Simulation summary

| compound | symmetry | functional | result |
|---|---|---|---|
| monoclinic SnAu8Pd2 | C2/m, monoclinic | r2SCAN meta-GGA | orbital-resolved DOS at E_F for Pd 4d (eV⁻¹ per Pd atom) 0.40; orbital-resolved DOS at E_F for Au 5d (eV⁻¹ per Au atom) 0.10; orbital-resolved DOS at E_F for Sn 5s (eV⁻¹ per Sn atom) 0.16; orbital-resolved DOS at E_F for Sn 5p (eV⁻¹ per Sn atom) 0.45 |
| orthorhombic IrFeMg2Ge2 | Ibam, orthorhombic | r2SCAN meta-GGA | occupation n_4p per Ge atom 3.6; DOS-weighted average of E − E_F over occupied Ge 4p states -3.66 eV |
| monoclinic Zn3CoY2 | Cm, monoclinic | r2SCAN meta-GGA | total magnetic moment per atom 0.00 Bohr magnetons per atom |
| RbTl5Br6 | C2/m | r2SCAN+rVV10 | energy separation between the two highest valence bands 0.20 eV |
| La3ScS6 | R-3 | r2SCAN meta-GGA | r²SCAN energy gap without spin-orbit interaction 2.84 eV |
| monoclinic IrFeS4 | P2_1/c, monoclinic | r2SCAN meta-GGA | DOS at E_F with SOC 0.55 per eV per atom; SOC-corrected cohesive energy 4.22 eV/atom |
| monoclinic Au4BaAs2 | C2/m, monoclinic | r2SCAN+rVV10 | ω_p 2.56 eV; rms Fermi velocity ⟨v_F²⟩^(1/2) 5.11 ×10⁵ m/s; figure of merit ρ_0λ 41.6 ×10⁻¹⁶ Ω m²; smallest principal plasma frequency 1.39 eV; maximum plasma energy ħω_p 3.53 eV; electrical resistivity times electron mean free path (ρ·λ) for transport along the best axis 23.9 ×10⁻¹⁶ Ω m² |
| triclinic C9H12N4S | P-1, triclinic | HSE06 hybrid DFT | computed E_g (direct) 3.21 eV; computed fundamental gap including spin–orbit effects 3.19 eV |